First-principles data

1. oxygen vacancy with incorporated nitrogen near the interface between amorphous SiO<sub>2</sub> and the amorphous InGaZnO<sub>4</sub> beneath it, 3.1 Å into the amorphous InGaZnO4 from interface 2: HISS (remark: one site in one model; a lower structure may be missing; the passivant doesn't stay bonded at the defect; includes a wider rearrangement of the stack; an unsure charge correction; its depth differs with its charge; not checked against measurements) E<sub>b</sub>(N) at E<sub>F</sub> = E<sub>V</sub> of a-InGaZnO<sub>4</sub> (vs. free N atom, E<sub>b</sub> > 0 means bound) 10.04 eV, energy released on binding a free N atom, with the Fermi level at mid-gap of amorphous InGaZnO<sub>4</sub> 4.72 eV